We ran BEEF-vdW on Sn₃Pt₂S₁₀ [P3̄m1, #164] and found that its calculated lowest direct band-gap energy E_dir is 1.309 eV.